Computed values

With r2SCAN, we obtain for Pt3Rb2S6Zr (No. 69) a distance between the nearest platinum and sulfur atoms of 2.34 Å, a distance between the nearest zirconium and sulfur atoms of 2.59 Å and a distance between the nearest rubidium and sulfur atoms of 3.29 Å. With r2SCAN+rVV10, we obtain for Ba4I4Si (No. 12) a distance between the nearest barium and silicon atoms of 3.20 Å and a distance between the nearest barium and iodine atoms of 3.50 Å.